Relaxed structures from a DFT study of the aqueous cleavage of the Si-C bond of Si(OH)3-C6H5 (a cluster model of a low-k film, as made or after a plasma) by F⁻; 3 further explicit waters

They can include metastable forms and fragments. Learned potentials proposed many of the starting structures.

The reactants' complex (6 C, 1 F, 14 H, 6 O and 1 Si atoms, charge -1, singlet), relaxed in B3LYP-D4 in a continuum of water:
28
pbc="F F F"
O 0.678 0.049 1.634
Si -0.038 0.046 0.144
O 0.59 1.268 -0.768
O 0.156 -1.412 -0.578
C -1.849 0.378 0.353
C -2.297 1.663 0.725
C -3.657 1.928 0.907
C -4.599 0.91 0.717
C -4.176 -0.37 0.345
C -2.813 -0.632 0.167
F 2.532 -2.374 -0.556
O 3.313 1.178 -0.858
O 3.467 -1.009 -2.557
O 3.282 -0.702 1.245
H 1.636 -0.197 1.652
H 1.581 1.31 -0.828
H 1.074 -1.824 -0.58
H -1.575 2.47 0.875
H -3.984 2.93 1.196
H -5.664 1.116 0.857
H -4.908 -1.167 0.194
H -2.496 -1.637 -0.123
H 3.419 0.49 -1.558
H 3.469 0.673 -0.031
H 3.098 -1.589 -1.831
H 2.781 -0.992 -3.24
H 3.086 -1.44 0.594
H 3.893 -1.063 1.903

The products' complex (6 C, 1 F, 14 H, 6 O and 1 Si atoms, charge -1, singlet), relaxed in B3LYP-D4 in a continuum of water:
28
pbc="F F F"
O -0.629 1.452 1.428
Si 0.777 0.906 1.885
O 2.035 1.172 0.845
O 0.816 -0.668 2.343
C -0.299 -1.367 -1.086
C -0.6 -0.202 -1.801
C 0.421 0.511 -2.439
C 1.745 0.062 -2.358
C 2.045 -1.105 -1.643
C 1.022 -1.82 -1.007
F 1.332 1.734 3.181
O -2.777 0.024 1.146
O -0.771 3.3 -0.456
O -1.522 -2.052 2.345
H -1.942 0.594 1.225
H 1.985 0.73 -0.018
H -0.037 -1.172 2.375
H -1.632 0.152 -1.857
H 0.186 1.42 -3
H 2.544 0.619 -2.854
H 3.078 -1.456 -1.579
H 1.256 -2.728 -0.447
H -2.879 -0.144 0.198
H -1.097 -1.921 -0.585
H -0.375 2.891 -1.239
H -0.701 2.595 0.255
H -2.088 -1.358 1.912
H -1.895 -2.166 3.232

An intermediate (6 C, 1 F, 14 H, 6 O and 1 Si atoms, charge -1, singlet), relaxed in B3LYP-D4 in a continuum of water:
28
pbc="F F F"
O 2.247 -1.053 1.36
Si 0.614 -1.505 1.217
O 0.139 -3.08 1.612
O 0.863 -1.981 -0.461
C -0.644 -0.193 0.72
C -1.762 -0.508 -0.076
C -2.679 0.473 -0.47
C -2.489 1.805 -0.086
C -1.385 2.143 0.706
C -0.483 1.152 1.109
F 0.409 -1.067 2.937
O 3.205 0.915 -0.377
O 0.966 1.842 -1.837
O 0.374 -0.672 -2.716
H 2.467 -0.752 2.254
H -0.057 -3.174 2.556
H 1.484 -2.712 -0.583
H -1.922 -1.539 -0.401
H -3.542 0.198 -1.083
H -3.198 2.575 -0.4
H -1.229 3.181 1.013
H 0.37 1.437 1.731
H 2.427 1.254 -0.872
H 2.847 0.213 0.211
H 0.701 0.955 -2.193
H 0.319 2.019 -1.135
H 0.537 -1.174 -1.865
H -0.578 -0.754 -2.872

A reactant or product on its own (6 C, 8 H, 3 O and 1 Si atoms, singlet), relaxed in B3LYP-D4 in a continuum of water:
18
pbc="F F F"
O -1.765 0.287 -2.382
Si -1.561 -0.542 -0.974
O -2.835 -0.345 0.047
O -1.46 -2.078 -1.557
C -0.055 -0.024 -0.033
C -0.125 0.541 1.256
C 1.036 0.928 1.933
C 2.288 0.757 1.332
C 2.377 0.198 0.052
C 1.216 -0.189 -0.623
H -1.804 1.254 -2.338
H -3.729 -0.534 -0.276
H -1.303 -2.795 -0.925
H -1.095 0.679 1.738
H 0.964 1.365 2.932
H 3.195 1.06 1.861
H 3.353 0.062 -0.42
H 1.304 -0.625 -1.622

A reactant or product on its own (6 C and 6 H atoms, singlet), relaxed in B3LYP-D4 in a continuum of water:
12
pbc="F F F"
C -0.307 1.026 0.902
C 1.012 0.847 0.468
C 1.319 -0.179 -0.434
C 0.307 -1.026 -0.902
C -1.012 -0.847 -0.467
C -1.319 0.178 0.435
H -0.547 1.827 1.606
H 1.802 1.508 0.833
H 2.349 -0.319 -0.773
H 0.546 -1.826 -1.607
H -1.802 -1.508 -0.834
H -2.349 0.319 0.773
